Calculated properties

Within PBEsol on HSE06 geometries, Co at the Zr position in monoclinic ZrO2 (charge -2, spin 3/2, about C1 symmetry, nucleus: Co with 6 O at 2.06 to 2.32 Å, part of the defect and with the most spin) (remark: not checked against measurements) is found to have a quadrupole coupling eQVzz/h of ⁵⁹Co of 72.0 MHz.